Computed values

* ScPSe2S2 (No. 2): r²SCAN+rVV10 vibrational free energy (50 K) 42 meV/atom, vibrational free energy (100 K) 38 meV/atom, vibrational free energy (200 K) 22 meV/atom, vibrational free energy (298 K) -5 meV/atom, vibrational free energy (600 K) -126 meV/atom, vibrational free energy (1000 K) -345 meV/atom
* Sr2CoNbO6 (No. 225): r²SCAN+U vibrational free energy (50 K) 64 meV/atom, vibrational free energy (100 K) 63 meV/atom, vibrational free energy (200 K) 54 meV/atom, vibrational free energy (298 K) 36 meV/atom, vibrational free energy (600 K) -52 meV/atom, vibrational free energy (1000 K) -225 meV/atom
* Ca3Ga2N4 (No. 15): DFT-r2SCAN vibrational free energy (50 K) 60 meV/atom, vibrational free energy (100 K) 59 meV/atom, vibrational free energy (200 K) 49 meV/atom, vibrational free energy (298 K) 32 meV/atom, vibrational free energy (600 K) -57 meV/atom, vibrational free energy (1000 K) -233 meV/atom
* MgNb2S4 (Pnnm): DFT-r2SCAN vibrational free energy (50 K) 50 meV/atom, vibrational free energy (100 K) 48 meV/atom, vibrational free energy (200 K) 39 meV/atom, vibrational free energy (298 K) 20 meV/atom, vibrational free energy (600 K) -77 meV/atom, vibrational free energy (1000 K) -264 meV/atom
* B2 LaHg: DFT-r2SCAN vibrational free energy (50 K) 8 meV/atom, vibrational free energy (100 K) -4 meV/atom, vibrational free energy (200 K) -46 meV/atom, vibrational free energy (298 K) -100 meV/atom, vibrational free energy (600 K) -311 meV/atom, vibrational free energy (1000 K) -650 meV/atom
* Li4Al3Ge3O12I (P-43n): DFT-r2SCAN vibrational free energy (50 K) 79 meV/atom, vibrational free energy (100 K) 77 meV/atom, vibrational free energy (200 K) 69 meV/atom, vibrational free energy (298 K) 54 meV/atom, vibrational free energy (600 K) -25 meV/atom, vibrational free energy (1000 K) -183 meV/atom
* Ba4Nb3O10 (No. 139): DFT-r2SCAN vibrational free energy (50 K) 54 meV/atom, vibrational free energy (100 K) 52 meV/atom, vibrational free energy (200 K) 40 meV/atom, vibrational free energy (298 K) 20 meV/atom, vibrational free energy (600 K) -80 meV/atom, vibrational free energy (1000 K) -270 meV/atom
* SrYAgSe2S (No. 63): DFT-r2SCAN vibrational free energy (50 K) 24 meV/atom, vibrational free energy (100 K) 19 meV/atom, vibrational free energy (200 K) -6 meV/atom, vibrational free energy (298 K) -41 meV/atom, vibrational free energy (600 K) -193 meV/atom, vibrational free energy (1000 K) -455 meV/atom